Calculated properties

When CdZnSSe (P3m1, trigonal) (-3.6% uniaxial deformation along [0001], cell otherwise fixed) is calculated with LDA, the average nearest-neighbor distance is 2.372 angstrom, the shortest Zn–neighbor distance in the first coordination shell is 2.264 angstrom and the longest Zn–neighbour distance in the first coordination sphere is 2.416 angstrom. We ran GGA-PBEsol on LiInTa2N4 (I-4m2, tetragonal) (in the LiBiTa2N4 lattice) and found that its average nearest-neighbor distance is 2.217 angstrom and its average distance from the In site to its 6 nearest neighbors is 2.287 angstrom. We ran LDA on SnSi3Ge4 (P3m1) (+4.5% shear strain between [0001] and [1-100]) and found that its average nearest-neighbor distance is 2.408 angstrom, its shortest Sn–neighbor distance in the first coordination shell is 2.519 angstrom and its longest Sn–neighbour distance in the first coordination sphere is 2.576 angstrom. We ran GGA-PBE on rocksalt InTe (-3% uniaxial deformation along [001], cell otherwise fixed) and found that its average nearest-neighbor distance is 3.049 angstrom, its shortest In–neighbor distance in the first coordination shell is 3.049 angstrom and its longest In–neighbour distance in the first coordination sphere is 3.143 angstrom. When YGa3 (Pm-3m, cubic) (in the YAl3 lattice) is calculated with r²SCAN, the average nearest-neighbor distance is 3.000 angstrom and the average distance from the Ga site to its 12 nearest neighbors is 3.000 angstrom. We ran GGA-PBEsol on NiW (R-3m) (on the lattice of NiFe) and found that its average nearest-neighbor distance is 2.473 angstrom and its average distance from the W site to its 12 nearest neighbors is 2.480 angstrom. We ran rVV10 on B2NAs (C2/m, monoclinic) (in the B2NP lattice) and found that its average nearest-neighbor distance is 1.620 angstrom and its average distance from the As site to its 3 nearest neighbors is 2.112 angstrom. We ran GGA-PBEsol on zincblende GaAs (F-43m, cubic) (+6.75% shear deformation between [110] and [001]) and found that its average nearest-neighbor distance is 2.433 angstrom, its shortest As–neighbor distance in the first coordination shell is 2.433 angstrom and its longest As–neighbour distance in the first coordination sphere is 2.500 angstrom. When Ti2CuAl (P4/mmm, tetragonal) (+3.6% shear deformation between [001] and [110]) is calculated with r²SCAN, the average nearest-neighbor distance is 2.684 angstrom, the shortest Ti–neighbor distance in the first coordination shell is 2.623 angstrom and the longest Ti–neighbour distance in the first coordination sphere is 2.876 angstrom. We ran GGA-PBE on HfTi3 (P4/mmm) (+6.75% shear strain between [110] and [001]) and found that its average nearest-neighbor distance is 2.838 angstrom, its shortest Ti–neighbor distance in the first coordination shell is 2.807 angstrom and its longest Ti–neighbour distance in the first coordination sphere is 3.156 angstrom. When a 2D sheet of ZrVS2Se2 is calculated with GGA-PBEsol, the average nearest-neighbor distance is 2.448 angstrom, the distance between the outermost atomic planes is 3.173 angstrom, the lattice parameter a is 3.463 angstrom, the length of lattice vector b is 6.011 angstrom and the average distance from the Zr site to its 6 nearest neighbors is 2.562 angstrom. We ran GGA-PBEsol on PbPS3 (P2_1/c, monoclinic) (in the PbPSe3 lattice) and found that its average nearest-neighbor distance is 2.221 angstrom and its mean radius of the first coordination shell around the sulfur site is 2.036 angstrom. When a sheet of TiSeTe is calculated with GGA-PBE, the average nearest-neighbor distance is 2.630 angstrom, the distance between the outermost atomic planes is 3.283 angstrom, the lattice parameter a is 3.645 angstrom and the average distance from the Ti site to its 6 nearest neighbors is 2.674 angstrom. When CdPTe3 (C2/m) (-2.25% uniaxial strain along [100], other dimensions held) is calculated with PBE+D3(BJ), the average nearest-neighbor distance is 2.524 angstrom, the shortest Cd–neighbor distance in the first coordination shell is 2.984 angstrom and the longest Cd–neighbour distance in the first coordination sphere is 2.995 angstrom. When Ga4AlP4As (Imm2, orthorhombic) ((001) in-plane biaxial strain of +1.6%, no out-of-plane cell relaxation) is calculated with GGA-PBEsol, the average nearest-neighbor distance is 2.395 angstrom, the shortest Al–neighbor distance in the first coordination shell is 2.393 angstrom and the longest Al–neighbour distance in the first coordination sphere is 2.452 angstrom. We ran PBE+D3(BJ) on Mo4S7Se (P3m1) (-4.5% biaxial strain in the (0001) plane, other dimensions held) and found that its average nearest-neighbor distance is 2.381 angstrom, its shortest S–neighbor distance in the first coordination shell is 2.364 angstrom and its longest S–neighbour distance in the first coordination sphere is 2.373 angstrom. We ran GGA-PBEsol on HgS (P6_3mc, hexagonal) (+2.25% shear deformation between [11-20] and [1-100]) and found that its average nearest-neighbor distance is 2.548 angstrom, its shortest Hg–neighbor distance in the first coordination shell is 2.548 angstrom and its longest Hg–neighbour distance in the first coordination sphere is 2.556 angstrom. We ran r²SCAN on ordered Mg0.4Cd0.6O (Imm2, orthorhombic) (in the Mg2Zn3O5 lattice) and found that its average nearest-neighbor distance is 1.921 angstrom and its average distance from the Cd site to its 4 nearest neighbors is 2.080 angstrom. We ran PBE+D3(BJ) on HfZrTa2S8 (P2/m, monoclinic) (-3% uniaxial deformation along [010], cell otherwise fixed) and found that its average nearest-neighbor distance is 2.473 angstrom, its shortest S–neighbor distance in the first coordination shell is 2.462 angstrom and its longest S–neighbour distance in the first coordination sphere is 2.548 angstrom. When In6AlBN2P6 (Imm2, orthorhombic) (+2.25% uniaxial deformation along [010], cell otherwise fixed) is calculated with GGA-PBE, the average nearest-neighbor distance is 2.195 angstrom, the shortest N–neighbor distance in the first coordination shell is 2.215 angstrom and the longest N–neighbour distance in the first coordination sphere is 2.263 angstrom. When CaLaC12 (P4/mmm) (on the lattice of SrLaC12) is calculated with rev-vdW-DF2, the average nearest-neighbor distance is 1.549 angstrom and the average distance from the Ca site to its 16 nearest neighbors is 2.817 angstrom. We ran PBE+D3(BJ) on 2H-WSe2 (P63/mmc) (+3% shear strain between [1-100] and [0001]) and found that its average nearest-neighbor distance is 2.534 angstrom, its shortest W–neighbor distance in the first coordination shell is 2.533 angstrom and its longest W–neighbour distance in the first coordination sphere is 2.538 angstrom. We ran GGA-PBE on Ta4C5 (I4/m) (+2% biaxial strain in the (001) plane, other dimensions held) and found that its average nearest-neighbor distance is 2.188 angstrom, its shortest C–neighbor distance in the first coordination shell is 2.185 angstrom and its longest C–neighbour distance in the first coordination sphere is 2.375 angstrom. When ordered AlSe0.25S0.75 (P3m1, trigonal) (in the Ga4SeS3 lattice) is calculated with PBE+D3(BJ), the average nearest-neighbor distance is 2.356 angstrom and the average distance from the Al site to its 4 nearest neighbors is 2.407 angstrom. We ran r²SCAN on LaPt5 (P6/mmm, hexagonal) (+3.6% shear deformation between [1-100] and [11-20]) and found that its average nearest-neighbor distance is 2.752 angstrom, its shortest Pt–neighbor distance in the first coordination shell is 2.669 angstrom and its longest Pt–neighbour distance in the first coordination sphere is 2.753 angstrom. When TlGa2P3 (I-4m2) (on the lattice of TlIn2P3) is calculated with GGA-PBE, the average nearest-neighbor distance is 2.570 angstrom and the average distance from the Ga site to its 4 nearest neighbors is 2.541 angstrom. When ordered Ta0.375Nb0.625 (Pmmm, orthorhombic) (in the Ta3Mo5 lattice) is calculated with r²SCAN, the average nearest-neighbor distance is 2.762 angstrom and the average distance from the Nb site to its 8 nearest neighbors is 2.774 angstrom. When ordered Ta0.25Nb0.75P (C2, monoclinic) (+2.25% uniaxial deformation along [100], cell otherwise fixed) is calculated with r²SCAN, the average nearest-neighbor distance is 2.540 angstrom, the shortest Nb–neighbor distance in the first coordination shell is 2.540 angstrom and the longest Nb–neighbour distance in the first coordination sphere is 2.591 angstrom. We ran GGA-PBEsol on Pd2NiB3 (Cmcm, orthorhombic) (+3% uniaxial deformation along [010], cell otherwise fixed) and found that its average nearest-neighbor distance is 2.010 angstrom, its shortest B–neighbor distance in the first coordination shell is 1.755 angstrom and its longest B–neighbour distance in the first coordination sphere is 1.817 angstrom. When Ag2CuSn (P2_1/m, monoclinic) (+1% uniaxial deformation along [001], cell otherwise fixed) is calculated with GGA-PBEsol, the average nearest-neighbor distance is 2.745 angstrom, the shortest Cu–neighbor distance in the first coordination shell is 2.702 angstrom and the longest Cu–neighbour distance in the first coordination sphere is 3.055 angstrom. We ran GGA-PBE on HgZn (R-3m) and found that its average nearest-neighbor distance is 2.862 angstrom. We ran r²SCAN on TaNbP2 (Pmm2) (-1.5% biaxial strain in the (010) plane, other dimensions held) and found that its average nearest-neighbor distance is 2.505 angstrom, its shortest Nb–neighbor distance in the first coordination shell is 2.505 angstrom and its longest Nb–neighbour distance in the first coordination sphere is 2.516 angstrom.